Relaxed structures from a DFT study of interstitial Ni at the perfect screw dislocation in GaAs (F-43m)

They can include metastable forms and reference structures, such as a clean host or a free molecule. Learned potentials proposed many of the starting structures, and made any amorphous part.

The defect in the dipole's cell (As288Ga288Ni, charge +2, net moment 0.4 μB), relaxed in r2SCAN:
577
Lattice="21.2493 -19.6576 2.0034 20.655 19.6576 -2.0062 0 0 16.0337" pbc="T T T"
Ga 30.101 10.225 -0.992
As 13.83 9.36 -0.765
As 27.777 9.436 -0.783
Ga 13.83 6.9 -0.679
As 25.463 6.175 -0.561
Ga 16.144 10.189 -0.609
Ga 23.116 10.271 -0.574
As 16.14 12.647 -0.59
Ga 25.427 13.565 -0.609
As 18.506 6.126 -0.498
Ga 20.812 6.971 -0.479
As 20.804 9.427 -0.535
As 23.11 12.727 -0.521
Ga 18.451 13.484 -0.496
As 18.428 15.94 -0.362
As 23.172 2.884 -0.293
Ga 18.537 3.673 -0.339
Ga 20.73 16.791 -0.323
As 20.643 19.241 -0.072
Ga 16.438 0.379 -0.022
Ga 23.205 0.438 0.013
Ga 40.69 0.403 -0.019
As 14.197 -0.505 0.053
As 27.757 -0.409 0.111
Ga 5.789 0.483 0.105
As 25.685 -3.676 0.445
Ga 14.125 -2.957 0.393
As 5.684 2.922 0.385
Ga 35.97 3.621 0.406
Ga 27.991 -2.832 0.561
Ga 29.937 0.548 0.594
As 33.656 2.768 0.584
Ga 8.001 3.691 0.626
As 11.855 -3.885 0.694
As 8.005 6.156 0.745
Ga 11.809 -6.302 0.768
As 30.403 -6.966 0.877
Ga 31.28 6.962 0.88
As 10.332 9.391 1
As 31.286 9.418 0.967
As 9.457 -6.976 1.107
Ga 10.325 6.93 1.077
Ga 32.713 -6.158 1.19
As 28.936 6.252 1.198
Ga 12.663 10.166 1.206
As 32.701 -3.676 1.27
As 12.728 2.782 1.34
Ga 28.938 3.83 1.275
Ga 26.614 10.279 1.262
As 26.615 12.742 1.342
As 15.013 6.092 1.37
Ga 24.298 7.005 1.448
As 17.317 9.384 1.413
As 24.292 9.461 1.41
Ga 14.979 13.45 1.408
Ga 7.044 -2.765 1.516
Ga 15.029 3.634 1.53
As 21.988 6.162 1.533
Ga 17.324 6.927 1.478
Ga 19.628 10.224 1.466
As 19.619 12.68 1.503
Ga 21.928 13.523 1.503
As 4.741 -3.633 1.568
Ga 35.028 -2.919 1.551
As 26.656 2.901 1.612
As 10.722 -0.568 1.668
As 19.712 2.853 1.705
Ga 22.01 3.707 1.692
As 21.897 15.976 1.654
As 34.901 -0.469 1.862
Ga 12.956 0.368 1.933
Ga 2.271 0.441 1.98
Ga 19.801 0.408 2.023
Ga 26.582 0.442 2.033
Ga 37.225 0.381 1.968
As 17.511 -0.45 2.057
As 24.327 -0.401 2.072
As 6.964 -0.331 2.087
As 19.99 -16.806 2.27
Ga 22.297 -15.956 2.295
As 22.191 -3.695 2.327
Ga 17.573 -2.904 2.301
As 22.274 -13.501 2.443
As 15.272 -3.749 2.417
Ga 24.488 -2.845 2.381
As 37.168 2.821 2.356
Ga 4.527 3.729 2.404
Ga 17.618 -12.741 2.483
Ga 24.587 -12.667 2.523
As 17.613 -10.283 2.544
Ga 19.926 -9.446 2.5
As 19.916 -6.989 2.459
Ga 15.277 -6.204 2.546
Ga 22.224 -6.151 2.471
As 15.301 -13.576 2.577
As 24.586 -10.207 2.561
As 26.905 -6.912 2.635
Ga 10.616 -2.915 2.614
Ga 26.9 -9.37 2.699
As 29.256 -3.627 2.67
As 9.175 3.01 2.728
Ga 32.476 3.679 2.728
Ga 12.962 -9.474 2.75
As 12.967 -7.025 2.771
Ga 29.234 -6.105 2.816
As 32.476 6.134 2.817
Ga 30.112 10.263 3.023
Ga 9.08 0.605 3.07
Ga 29.98 0.68 3.08
As 11.52 6.101 3.145
As 33.919 -7.04 3.183
Ga 8.289 -6.098 3.174
Ga 11.523 3.635 3.24
Ga 27.769 7.049 3.244
As 27.778 9.494 3.248
Ga 31.569 -2.912 3.327
As 30.123 3.086 3.268
Ga 13.839 6.906 3.336
As 13.834 9.362 3.254
As 8.315 -3.628 3.353
Ga 16.148 10.188 3.402
Ga 23.114 10.265 3.428
As 16.146 12.644 3.423
Ga 25.424 13.553 3.388
As 36.224 -3.751 3.53
As 18.499 6.12 3.509
As 25.463 6.209 3.452
Ga 20.808 6.966 3.524
As 20.801 9.422 3.47
As 23.107 12.72 3.482
Ga 18.456 13.485 3.516
Ga 3.544 -2.829 3.628
As 16.219 2.815 3.6
Ga 25.478 3.758 3.579
Ga 38.525 -2.902 3.665
As 23.187 2.898 3.722
Ga 18.526 3.663 3.669
As 18.433 15.94 3.654
Ga 20.733 16.794 3.693
As 38.47 -0.449 3.904
As 3.385 -0.39 3.967
As 27.907 -0.321 4.025
Ga 16.279 0.378 4.001
Ga 33.93 0.391 4.003
Ga 40.758 0.407 3.971
As 20.652 19.243 3.963
As 13.951 -0.477 4.088
As 20.981 -0.416 4.06
Ga 5.654 0.44 4.061
Ga 23.255 0.455 4.057
As 23.472 -16.769 4.277
Ga 18.824 -15.994 4.309
As 18.744 -3.719 4.32
Ga 21.044 -2.869 4.306
As 31.702 -0.557 4.291
As 25.696 -3.64 4.438
Ga 14.085 -2.922 4.403
As 5.705 2.907 4.392
Ga 36.006 3.65 4.425
As 18.797 -13.538 4.466
As 25.755 -13.475 4.534
Ga 21.109 -12.696 4.457
As 21.101 -10.238 4.506
Ga 23.415 -9.402 4.549
As 16.454 -7.013 4.536
As 23.409 -6.941 4.498
Ga 18.762 -6.175 4.458
Ga 27.996 -2.773 4.522
Ga 14.15 -12.745 4.628
Ga 16.458 -9.467 4.565
Ga 25.723 -6.104 4.595
As 33.703 2.803 4.597
Ga 28.069 -12.66 4.71
As 14.146 -10.297 4.706
As 28.071 -10.207 4.723
As 11.75 -3.655 4.682
Ga 7.993 3.828 4.684
Ga 11.762 -6.139 4.771
As 7.982 6.248 4.765
As 30.407 -6.971 4.873
Ga 31.293 6.979 4.887
Ga 30.397 -9.431 4.951
As 10.335 9.402 5.002
As 31.292 9.432 4.973
As 9.452 -6.934 5.126
Ga 10.328 6.945 5.078
Ga 32.762 -6.303 5.178
As 32.813 -3.882 5.231
As 28.951 6.264 5.222
Ga 12.667 10.156 5.236
Ga 28.937 3.833 5.294
Ga 26.598 10.307 5.284
As 12.721 2.735 5.38
As 15.008 6.076 5.386
As 17.317 9.38 5.424
As 24.284 9.472 5.421
As 26.597 12.756 5.361
Ga 14.984 13.438 5.425
Ga 35.086 -2.954 5.549
Ga 7.061 -2.807 5.49
As 21.981 6.169 5.542
Ga 17.321 6.921 5.488
Ga 24.283 7.021 5.457
Ga 19.631 10.223 5.475
As 19.625 12.68 5.514
Ga 21.937 13.525 5.512
As 4.745 -3.651 5.567
As 26.653 2.987 5.619
Ga 15.025 3.612 5.552
Ga 9.04 0.554 5.677
As 19.711 2.858 5.711
Ga 22.005 3.716 5.693
As 21.909 15.981 5.664
As 35.174 -0.501 5.865
As 6.828 -0.387 6.018
As 17.528 -0.45 6.011
Ga 2.287 0.441 6.03
Ga 19.815 0.412 6.011
Ga 37.411 0.386 5.972
Ga 26.762 0.567 5.96
As 24.491 -0.366 6.097
Ga 12.855 0.332 6.147
As 20.006 -16.804 6.278
Ga 22.307 -15.957 6.301
As 22.228 -3.669 6.343
Ga 17.574 -2.899 6.298
As 15.273 -3.749 6.399
Ga 24.537 -2.823 6.397
As 37.204 2.815 6.361
Ga 4.527 3.727 6.387
As 22.282 -13.502 6.451
Ga 17.636 -12.722 6.495
Ga 24.593 -12.665 6.533
Ga 19.939 -9.43 6.512
As 19.934 -6.97 6.472
Ga 15.284 -6.203 6.542
Ga 22.245 -6.131 6.482
As 15.323 -13.553 6.596
As 17.627 -10.265 6.557
As 24.584 -10.208 6.568
As 26.897 -6.933 6.633
As 29.215 -3.655 6.643
Ga 12.968 -9.462 6.726
Ga 26.902 -9.395 6.7
As 12.965 -7.011 6.72
As 9.167 2.867 6.66
Ga 32.506 3.694 6.718
Ga 29.216 -6.127 6.809
Ga 10.614 -3.01 6.828
As 31.74 -0.619 6.831
As 32.478 6.147 6.826
Ga 30.107 10.253 7.035
Ga 31.565 -3.054 7.121
As 10.699 -0.586 7.09
As 11.503 6.099 7.148
As 33.927 -7.058 7.225
Ga 8.268 -6.098 7.199
Ga 11.475 3.637 7.215
Ga 27.759 7.067 7.247
As 30.149 3.064 7.254
Ga 13.832 6.892 7.348
As 13.833 9.348 7.273
As 27.77 9.503 7.256
As 8.272 -3.642 7.394
Ga 16.147 10.181 7.414
Ga 23.117 10.273 7.445
As 16.146 12.637 7.44
Ga 25.428 13.565 7.413
As 18.505 6.132 7.52
As 25.453 6.233 7.46
Ga 20.812 6.976 7.537
As 20.804 9.431 7.483
As 23.11 12.729 7.499
Ga 18.455 13.478 7.528
As 36.23 -3.766 7.558
Ga 3.56 -2.824 7.634
As 16.241 2.821 7.617
Ga 25.447 3.792 7.599
Ga 38.527 -2.91 7.683
As 23.175 2.904 7.727
Ga 18.535 3.68 7.677
As 18.433 15.932 7.67
Ga 20.733 16.787 7.703
Ga 33.882 0.335 7.799
Ga 30.077 0.751 7.934
As 38.489 -0.462 7.963
As 3.483 -0.38 7.993
Ga 16.434 0.387 7.999
Ga 40.758 0.406 8.007
As 20.654 19.236 7.974
As 14.194 -0.499 8.072
As 21.004 -0.402 8.064
Ga 5.787 0.483 8.123
Ga 23.314 0.463 8.059
As 27.94 -0.391 8.174
As 23.471 -16.767 8.292
Ga 18.844 -15.983 8.321
As 18.746 -3.705 8.326
Ga 21.052 -2.857 8.313
Ga 14.127 -2.949 8.412
As 5.684 2.922 8.402
Ga 35.986 3.606 8.419
As 18.808 -13.531 8.476
As 25.758 -13.476 8.545
Ga 21.117 -12.692 8.465
As 21.108 -10.235 8.515
As 16.45 -6.999 8.546
As 23.415 -6.94 8.508
Ga 18.763 -6.164 8.466
As 25.727 -3.648 8.454
Ga 14.149 -12.721 8.637
Ga 16.456 -9.457 8.575
Ga 23.42 -9.4 8.559
Ga 25.731 -6.115 8.602
Ga 28.061 -2.872 8.61
As 33.675 2.724 8.57
Ga 8 3.692 8.643
As 14.134 -10.263 8.714
As 28.069 -10.194 8.746
As 11.857 -3.874 8.714
Ga 28.065 -12.643 8.753
Ga 11.815 -6.288 8.789
As 8.004 6.158 8.761
As 30.399 -6.97 8.871
Ga 31.298 6.98 8.905
Ga 30.401 -9.432 8.958
As 10.329 9.395 9.011
As 31.294 9.431 8.986
As 9.46 -6.954 9.129
Ga 10.324 6.934 9.091
Ga 32.729 -6.222 9.169
As 32.742 -3.768 9.189
As 28.947 6.303 9.219
Ga 12.655 10.179 9.233
Ga 28.959 3.894 9.308
Ga 26.609 10.294 9.309
As 12.726 2.786 9.358
As 15.012 6.095 9.398
As 17.317 9.385 9.438
As 24.288 9.472 9.438
As 26.613 12.753 9.374
Ga 14.969 13.452 9.428
Ga 35.046 -2.937 9.543
Ga 7.043 -2.763 9.536
Ga 17.324 6.929 9.499
Ga 24.287 7.02 9.481
Ga 19.628 10.224 9.488
As 19.618 12.679 9.529
Ga 21.928 13.521 9.526
As 4.74 -3.633 9.59
As 26.65 3.037 9.609
Ga 15.026 3.637 9.552
As 21.982 6.17 9.553
As 10.716 -0.565 9.684
As 19.708 2.858 9.719
Ga 22.002 3.718 9.709
As 21.895 15.973 9.681
As 34.985 -0.489 9.832
Ga 12.948 0.372 9.949
Ga 2.278 0.438 10.011
Ga 19.81 0.412 10.03
Ga 37.28 0.369 9.962
Ga 26.75 0.631 10.006
As 17.518 -0.447 10.066
As 24.514 -0.365 10.143
As 6.96 -0.329 10.108
As 20.007 -16.804 10.296
Ga 22.307 -15.952 10.317
As 22.239 -3.667 10.348
Ga 17.578 -2.899 10.315
Ni 29.464 0.512 10.281
As 15.277 -3.745 10.433
Ga 24.559 -2.836 10.415
As 37.164 2.805 10.377
Ga 4.529 3.728 10.424
As 22.278 -13.499 10.463
Ga 17.623 -12.74 10.502
Ga 24.589 -12.669 10.541
Ga 19.935 -9.437 10.518
As 19.934 -6.975 10.476
Ga 22.247 -6.132 10.49
As 15.306 -13.586 10.592
As 17.62 -10.28 10.561
As 24.584 -10.211 10.578
As 26.896 -6.929 10.649
Ga 15.283 -6.2 10.563
Ga 10.614 -2.91 10.633
Ga 26.896 -9.383 10.714
As 29.235 -3.692 10.697
As 9.174 3.014 10.746
Ga 32.383 3.561 10.689
Ga 12.97 -9.466 10.77
As 12.972 -7.019 10.79
Ga 29.226 -6.155 10.828
As 32.439 6.047 10.821
As 31.567 -0.457 11.001
Ga 30.109 10.252 11.047
Ga 31.552 -2.924 11.121
Ga 9.077 0.609 11.088
As 30.062 2.712 11.098
As 33.904 -7.023 11.21
Ga 8.288 -6.093 11.198
As 11.518 6.107 11.163
Ga 11.522 3.64 11.258
Ga 27.781 7.009 11.294
As 13.824 9.383 11.281
As 27.781 9.466 11.281
As 8.314 -3.624 11.374
Ga 13.833 6.92 11.36
Ga 16.143 10.196 11.423
As 16.133 12.654 11.447
Ga 25.422 13.555 11.416
As 18.497 6.119 11.528
As 25.458 6.209 11.48
Ga 20.805 6.966 11.547
As 20.8 9.421 11.492
Ga 23.111 10.264 11.457
As 23.107 12.718 11.505
Ga 18.446 13.487 11.537
As 36.199 -3.75 11.555
As 16.217 2.813 11.616
Ga 25.458 3.761 11.637
Ga 38.504 -2.907 11.686
Ga 3.542 -2.83 11.652
As 23.171 2.897 11.735
Ga 18.523 3.663 11.686
As 18.414 15.943 11.677
Ga 20.718 16.792 11.714
Ga 33.772 0.394 11.841
As 38.435 -0.457 11.946
As 3.386 -0.392 11.998
Ga 16.27 0.375 12.007
Ga 40.731 0.4 12.008
As 20.631 19.241 11.993
As 13.944 -0.48 12.099
As 20.987 -0.421 12.05
Ga 5.654 0.44 12.087
Ga 23.262 0.454 12.06
As 23.475 -16.771 12.3
Ga 18.817 -15.998 12.329
As 18.745 -3.726 12.331
Ga 21.046 -2.875 12.316
As 28.122 -0.391 12.319
Ga 14.081 -2.925 12.417
As 5.707 2.908 12.413
Ga 35.941 3.614 12.436
As 18.794 -13.542 12.485
Ga 21.106 -12.699 12.475
As 21.099 -10.241 12.525
As 23.409 -6.946 12.519
Ga 18.758 -6.185 12.473
As 25.717 -3.659 12.48
As 25.756 -13.476 12.552
Ga 14.115 -12.794 12.64
Ga 16.444 -9.488 12.581
Ga 23.414 -9.407 12.567
As 16.449 -7.028 12.552
Ga 25.727 -6.123 12.619
Ga 28.045 -2.873 12.628
As 33.615 2.772 12.602
Ga 28.071 -12.66 12.728
As 14.13 -10.333 12.72
As 28.072 -10.207 12.74
As 11.746 -3.66 12.699
Ga 7.995 3.831 12.704
Ga 11.759 -6.145 12.789
As 7.984 6.254 12.785
As 30.4 -6.975 12.892
Ga 31.266 6.909 12.89
Ga 30.4 -9.433 12.968
As 10.332 9.413 13.023
As 31.277 9.377 12.984
As 9.449 -6.943 13.145
Ga 30.445 -0.211 13.086
Ga 10.33 6.953 13.098
Ga 32.725 -6.201 13.172
As 32.723 -3.748 13.193
As 28.967 6.064 13.21
Ga 12.649 10.215 13.248
Ga 28.968 3.556 13.27
Ga 26.6 10.292 13.306
As 12.721 2.734 13.396
As 15.007 6.076 13.4
As 17.315 9.381 13.44
As 24.285 9.461 13.445
As 26.598 12.743 13.38
Ga 14.961 13.468 13.44
Ga 7.062 -2.807 13.51
Ga 17.319 6.921 13.506
Ga 24.285 7.007 13.49
Ga 19.628 10.223 13.493
As 19.622 12.68 13.53
Ga 21.934 13.525 13.53
As 4.745 -3.65 13.59
Ga 35.023 -2.928 13.553
As 26.627 2.881 13.627
Ga 15.025 3.61 13.567
As 21.978 6.163 13.56
Ga 9.045 0.555 13.695
As 19.706 2.852 13.724
Ga 22.001 3.711 13.719
As 21.907 15.981 13.678
As 34.948 -0.477 13.829
As 17.511 -0.461 14.009
As 6.834 -0.388 14.038
Ga 19.792 0.404 13.999
Ga 37.249 0.368 13.965
As 24.391 -0.409 14.1
Ga 2.272 0.439 14.054
Ga 26.661 0.452 14.077
Ga 12.857 0.33 14.163
As 19.994 -16.811 14.299
Ga 22.298 -15.964 14.32
Ga 17.563 -2.911 14.307
As 15.264 -3.763 14.411
As 22.202 -3.696 14.358
Ga 24.504 -2.855 14.42
As 37.154 2.804 14.373
Ga 4.525 3.726 14.405
As 22.277 -13.508 14.469
Ga 17.61 -12.745 14.51
Ga 19.924 -9.447 14.529
As 19.918 -6.989 14.489
Ga 22.228 -6.153 14.501
As 15.292 -13.584 14.61
Ga 24.589 -12.672 14.55
As 17.61 -10.286 14.574
As 24.58 -10.217 14.586
Ga 15.272 -6.22 14.556
Ga 12.95 -9.496 14.739
Ga 26.899 -9.406 14.72
As 12.954 -7.037 14.734
As 26.891 -6.949 14.662
As 29.221 -3.713 14.719
As 9.17 2.868 14.677
Ga 29.216 -6.167 14.848
Ga 10.613 -3.013 14.845
Ga 32.38 3.627 14.782
As 32.441 6.094 14.844
As 10.703 -0.588 15.108
As 33.886 -6.976 15.238
Ga 8.267 -6.105 15.217
Ga 31.548 -2.997 15.183
As 31.552 -0.557 15.239
Ga 11.478 3.638 15.232
As 11.503 6.101 15.165
Ga 27.781 6.976 15.228
As 30.088 2.793 15.346
As 8.273 -3.648 15.411
As 36.184 -3.733 15.569
As 16.243 2.814 15.631
Ga 25.478 3.721 15.642
Ga 38.491 -2.899 15.699
Ga 3.558 -2.821 15.65
Ga 33.785 0.379 15.87
As 38.391 -0.45 15.963
As 3.484 -0.378 16.007
As 20.922 -0.423 16.059
As 23.466 -16.768 16.309
Ga 18.808 -16 16.332
As 18.719 -3.723 16.339
Ga 21.019 -2.875 16.322
As 18.79 -13.546 16.489
Ga 21.102 -12.706 16.479
As 21.096 -10.249 16.531
As 23.399 -6.959 16.527
Ga 18.744 -6.181 16.482
As 25.758 -13.476 16.563
Ga 16.435 -9.477 16.591
Ga 23.409 -9.415 16.576
As 16.433 -7.018 16.562
Ga 25.712 -6.131 16.625
Ga 14.114 -12.757 16.654
As 14.114 -10.292 16.729
Ga 28.066 -12.641 16.773
As 28.071 -10.192 16.768
Ga 30.404 -9.429 16.988
